DFT results

At the r²SCAN+rVV10//rev-vdW-DF2 level, the reaction Al(CH3)2Cl(g) → 1/6 Al4C3(s) + 1/3 AlCl3(s) + 3/2 CH4(g) (remark: this method missed its lab check, putting depositions too far uphill) shows a ΔE_rxn (electronic) of -1.42 eV, a ΔG at 200 °C with each gas at 1 bar of -1.27 eV, a ΔG at 300 °C with each gas at 1 bar of -1.24 eV and a ΔG at 400 °C with each gas at 1 bar of -1.20 eV.
At the rev-vdW-DF2//r²SCAN+rVV10 level, the etch step (*Si)2(*SiCl)Si• + COF2(g) → (*Si)2(*SiCl)SiF + COF(g) (the dangling bond taking F from COF2) on Cl-Si(100) surface (2×1, 1 Cl on each dimer atom) (1.18 nm² cell) (remark: r2SCAN+rVV10 missed its lab check on barriers; semilocal DFT tends to lower or remove radicals' barriers) shows a barrier height relative to the separated reactants of 0.71 eV and a ΔE‡_rev (adsorbed products → TS) of 1.26 eV.
According to r2SCAN meta-GGA, Ti dopant on the Si sublattice at the C core of the 30° Shockley partial on the basal plane in SiC (carborundum) (space group P6_3mc) (4H polytype, Burgers vector 1/3⟨1-100⟩, line along ⟨11-20⟩, glide plane (0001), core structure: glide set, with its core atoms paired along the line, one defect per 12.3 Å of line) has a nearest-neighbour distance of Ti in the bulk, charge state 0 of 2 Å, a Löwdin charge of Ti in the bulk, charge state 0 of 1.18 e and a defect-induced volume change upon relaxation in the bulk, charge 0 of 5.3 Å3.
At the transition-state theory on r²SCAN+rVV10 level, the reaction Ru(tmm)(CO)3 → Ru(tmm)(CO)2* + CO (Ru(tmm)(CO)3 = tricarbonyl(trimethylenemethane)ruthenium) at a full inhibitor layer of butylphosphonic acid (bound by BuPO3H2 + OH* → PC4H10O3* + H2O; 4.5 per nm²), less one molecule per cell, on hydroxylated monoclinic ZrO2(-111) with 4.5 bridging OH nm⁻² (1.33 nm² cell, gas at 10 Pa) (remark: not checked against measurements; a surface atom is drawn up, over an unknown barrier; from a constrained structure, not a true saddle; the final products' energy is unknown; the reference layer relaxed to a lower form; with estimated vibrations) shows a log10(r_net / s⁻¹) per site at 150 °C, competing reactions neglected of -69.3, a log10(r_net / s⁻¹) per site at 250 °C, competing reactions neglected of -56.2 and a log10(r_net / s⁻¹) per site at 350 °C, competing reactions neglected of -47.3.
According to r²SCAN-D4/SMD//B3LYP-D4, the splitting of the silicon–hydrogen bond of Si(OSiH3)3–H (a cluster mimicking the native oxide film on silicon) by H2F3⁻ in water (3 further explicit waters, etchant at 1 mol/L, an alternative to the lowest path found, associative path) (remark: this method missed its lab check) has a largest free energy barrier at 25 °C measured from the reactants or any preceding minimum of 60.4 kJ/mol.
At the a collision-limit estimate on r²SCAN-D4//PBE0-D3(BJ) with Lindemann falloff level, the gas-phase reaction SiF3N(CH3)2 → SiF3NCH3 + CH3 (remark: not checked against measurements) shows a decadic logarithm of the maximum rate coefficient in s⁻¹ at 300 °C in 100 Pa of N2 of -11.0.
At the PBEsol + non-self-consistent spin-orbit coupling on rescaled r²SCAN geometries level, a free-standing 1.13 nm thick (111) film of PtAl (space group P213) (16 atomic layers, unlike faces with the top one Pt-terminated and cut 0.87 Å above the next Al layer) shows a Fermi-level DOS per atom of 0.273 states/(eV atom).
According to r²SCAN+rVV10//rev-vdW-DF2, the reaction (EtCp)* → cyclo[C(CHCH3)CHCHCHCH]* + H* on Si-terminated CoSi2(111) (remark: the same calculation in rev-vdW-DF2 missed its lab check; the barrier may be too low, as DFT didn't follow the whole path) has an intrinsic activation energy of the surface step, from the adsorbed reactant of 0.94 eV.
At the transition-state theory on HSE06-D3(BJ)//r²SCAN+rVV10 level, the reaction O-H* + WF6 → O-WF5* + HF at a full inhibitor layer of bis(dimethylamino)dimethylsilane (bound by SiMe2(NMe2)2 + H* → SiC4H12N* + C2H7N; 2.1 per nm²), less one molecule per cell, on non-crystalline SiO2 with 4.1 surface OH groups per square nanometer (1.45 nm² cell, gas at 10 Pa) (remark: not checked against measurements; one patch of a glass that a learned potential made; the reference layer relaxed to a lower form; the slab has a lower form; with estimated vibrations) shows a log10(r_net / s⁻¹) per site at 250 °C, competing reactions neglected of -6.5, a log10(r_net / s⁻¹) per site at 400 °C, competing reactions neglected of -5.2 and a log10(r_net / s⁻¹) per site at 550 °C, competing reactions neglected of -4.3.
According to r2SCAN meta-GGA, an O atom (bonded to 2 In and 1 Ga; to 3 In and 1 Ga without the defect; 3.95 Å from the defect) at an O vacancy holding one H (charge -1; as H on metal; the missing O was bonded to 2 In and 1 Ga; nearest metals In at 1.4 Å, In at 1.9 Å, Ga at 2.2 Å, In at 3.4 Å and In at 3.4 Å) in amorphous indium gallium oxide with an atomic In:Ga ratio of 2:1 (remark: such values missed their lab check; a learned potential made the glass; metals trap two of the electrons, and in HSE06 such forms are almost never as stable as charge +1; the sign means little, as η is near 1) has a ¹⁷O QCC (C_Q) of -2.39 MHz and an EFG asymmetry parameter η of 0.97.
At the ωB97M-V//ωB97X-D3(BJ) level, the reaction SnF3(OH)(g) → SnF3(g) + OH(g) (remark: not checked against measurements) shows an energy required to break the bond at T = 0 K of 3.60 eV.
According to r²SCAN-D4/SMD//B3LYP-D4 with 12 explicit outer waters, the aqueous-phase complex formation equilibrium [Ce(H2O)8]³⁺ + NO3⁻ ⇄ [Ce(NO3)(H2O)7]²⁺ + H2O (ligand, in any protonation state: nitrate) (remark: the same calculation in ωB97M-V/SMD missed its lab check; the method's mean absolute error on like measurements is 1.9 log units; Ce's f orbital was held fixed, which can move it by several kJ/mol) has a decadic logarithm of the complexation constant at 25 °C of 0.1.